First-principles data

Al_Hf–V_O pair at the 180° domain wall lying in the (110) plane of the polar o-phase (Pca2₁) of HfO₂, with the tetragonal pattern reversed and the polar layers in register, charge +1, defect at (0, 0, 0) and (0.25, -0.25, 0.25) of the non-polar parent's cell, 3-fold O site, one defect per 73 Å² of wall
functional: r2SCAN+rVV10
shortest bond length of Al at its most favourable position at the domain wall: 1.83 Å
Bader charge on Al at the lowest-energy domain-wall site: 2.59 e
shortest Al bond length in the preferred domain: 1.83 Å
Bader charge on Al in the energetically favoured domain: 2.59 e

Al in place of Hf paired with a vacancy of O at the 180° domain wall on (010) in polar orthorhombic (Pca21) Hf0.5Zr0.5O2, with the tetragonal pattern reversed and the polar layers in register, which is locally Pbca, cations ordered in planes that alternate along c, charge +1, defect at (0, 0, 0) and (-0.25, -0.25, -0.25) of the non-polar parent's cell, 3-fold O site, one defect per 53 Å² of wall
functional: r2SCAN+rVV10
remark: the defect changes its form as the wall passes
shortest Al bond length in the preferred domain: 1.83 Å
Bader charge on Al in the energetically favoured domain: 2.59 e